Calculated properties

Compound	Space group	Case	Functional	Result
NaAcSbH	P-6m2	uniaxial strain ∥ [0001]: +2%, transverse dimensions constant	DFT (r2SCAN)	lowest optical phonon at the zone centre (negative if imaginary) 60.17 cm⁻¹
Hf2SnSSe5	P3m1	-	PET-OMAD-S+D3(BJ) (machine-learned potential)	lowest optical phonon at the zone centre (negative if imaginary) 25.21 cm⁻¹
CdHgTe2	P-4m2	pressure: 8 GPa	Stillinger-Weber (force field)	lowest optical phonon at the zone centre (negative if imaginary) 32.06 cm⁻¹
YNbO4	P2/c	-	MACE-MPA-0+D3(BJ) (machine-learned potential)	lowest optical phonon at the zone centre (negative if imaginary) 134.7 cm⁻¹
α-SrSiO3	-	-0.8% (100) biaxial strain	DFT (r2SCAN)	lowest optical phonon at the zone centre (negative if imaginary) 90.77 cm⁻¹
WFe5	P-62m	-	DFT-PBEsol	lowest optical phonon at the zone centre (negative if imaginary) 158.6 cm⁻¹
MgCdZn3S5	R3m	+1% strain applied along the [1-100] axis	DFT-PBEsol	lowest optical phonon at the zone centre (negative if imaginary) 35.30 cm⁻¹; mean electronic relative permittivity 5.719; long-wavelength refractive index (mean over directions) 2.392
Ga3Al2N4P	R3m	-0.5% (10-10) biaxial strain	PET-OMAD-S (machine-learned potential)	lowest optical phonon at the zone centre (negative if imaginary) 70.29 cm⁻¹